Formula, Symmetry, System, Theory, Remark, Highest optical phonon frequency at Γ [cm^-1]
Sc2NiGa, No. 123, -, MACE-MPA-0 (machine-learned potential), without LO-TO splitting, 209
KCuI2, No. 122, -, rev-vdW-DF2, doubtful: it relaxed to a cell whose proportions differ from the given one's by over 8%; without LO-TO splitting, 149
In2Al2N3P, Cm, +1.5% uniaxial strain along [001], r2SCAN, without LO-TO splitting, 682
C3IN, No. 11, -, HSE06+D3, without LO-TO splitting, 2377
RbGaSbH, P3m1, -, SevenNet-0+D3(BJ) (machine-learned potential), without LO-TO splitting, 1612
Al2BAs3, No. 119, on the lattice of Al2BP3, r2SCAN, without LO-TO splitting, 657
Cd6S5Se, R3m, -, PET-OMAD-S (machine-learned potential), without LO-TO splitting, 291
Cs2MoF5, No. 123, +1.5% biaxial strain in the (001) plane, PBEsol, not the ground state; without LO-TO splitting, 498
ordered Cs0.5Rb1.5CoO2, No. 38, -, r2SCAN, without LO-TO splitting, 823
Rb2CaCl4, No. 139, -, vdW-DF-cx, without LO-TO splitting, 327
Pd3PtAg2S6, No. 164, at 4 GPa, HSE06, without LO-TO splitting, 364
Ba2MgCrO6, No. 225, -, PET-MAD-S 1.6 (machine-learned potential), without LO-TO splitting, 717
Lu6TeS12, No. 148, on the lattice of Sc6TeS12, r2SCAN, without LO-TO splitting, 377
ordered Mg0.25Zn0.5Cd0.25S0.5Se0.5, No. 6, -, r2SCAN, without LO-TO splitting, 346
In5AlP4Sb2, No. 156, "+1.5% uniaxial strain along [1-100], other dimensions held", r2SCAN, without LO-TO splitting, 424
W8NbMo, No. 2, -4.5% biaxial strain in the (001) plane, PBEsol, without LO-TO splitting, 294